Calculations on Cd2SiTe4 in I-42m with r2SCAN meta-GGA yield a ρ$_{calc}$ of 5.19 g/cm^3, an energy above the lowest-energy combination of other phases of 14 meV/atom and a cohesive energy E$_c$ of 2.63 eV per atom.